DFT results

boron nitride (space group No. 216), Cu incorporated on the B sublattice, charge +1, spin 3/2, about Td symmetry, nucleus: B with 4 N at 1.56 to 1.57 Å, 3.62 Å from the atom with the most spin, mean of 6 alike / DFT-HSE06 (remark: in a test radical the isotropic part was over 25% off the all-electron value) / boron-11 hyperfine tensor eigenvalue closest to zero 0.41 MHz / intermediate-magnitude principal value of A(¹¹B) -0.60 MHz / boron-11 HFC principal value (largest in magnitude) -0.81 MHz / core spin-polarisation contribution to the ¹¹B Fermi contact term 0.02 MHz